When the etch step (*NH)SiF(CH3)2 + HF(g) + H2O(g) → *NH2 + H2O(g) + SiF2(CH3)2(g) (HF breaking the last Si-N back bond, with H2O as the proton's relay) on α-cristobalite SiO2(101) at a single-silanol coverage of 4.9 groups/nm² (1.63 nm² cell) is calculated with r2SCAN+rVV10, the length of the newly formed N–H bond in the product is 1.01 angstrom.